Calculated properties

At the a learned potential, Reuss's bound at 300 K, on a structure that the potential relaxed and DFT didn't level, CaKAsO3 [P213] shows a Reuss bulk modulus at 300 K by a learned potential of 38.7 GPa.

According to r2SCAN, Ag2GeS3 [Cmc21] has an electronic permittivity of 7.23.

At the r2SCAN level, NbKO2 [P63/mmc] (remark: or more) shows an electron mass in the heaviest direction of 50 mₑ.

According to r2SCAN with spin-orbit coupling, half-Heusler MgLiSb [F-43m] has a band gap with spin-orbit coupling in r2SCAN of 1.32 eV.

According to r2SCAN, from the optical spectrum, HfNbS4 [P2/m] (wavelength: 633, thickness: 10) has a plasma energy of the free electrons of 3.13 eV.

At the PET-MAD level, MgLa3O [Pm-3m] (temperature: 1200) shows a difference between the largest and the smallest expansion along the cell's axes, from 300 K to 1200 K, in dynamics under a universal potential of 0.0 10⁻⁶/K.

At the r2SCAN, of the electrons alone, at long wavelengths level, Rb3Ta3O12B2 [P-62m] shows a refractive index of 2.000 and a birefringence of 0.049.

At the r2SCANh level, NbCa3LiN4 [P-1] shows a net magnetic moment of 0.00 μB per atom.